Computed values

Compound & System & Functional & Remark & Isotropic ¹⁷⁷Hf hyperfine coupling a [MHz] & Axial ¹⁷⁷Hf hyperfine coupling b (A∥ = a + 2b) [MHz] \\
\hline
monoclinic hafnium(IV) oxide & Mg–S defect pair (Mg_Hf–S_O), charge -1, spin 1/2, on the O site with 3 Hf at a mean 2.08 Å, about C1 symmetry, nucleus: Hf with 6 O at 2.09 to 2.22 Å and 1 S at 2.47 Å, 2.47 Å from the atom with the most spin & DFT-HSE06 & this charge is never the stable one; the isotropic part lacks core polarization & -14.6 & -0.59 \\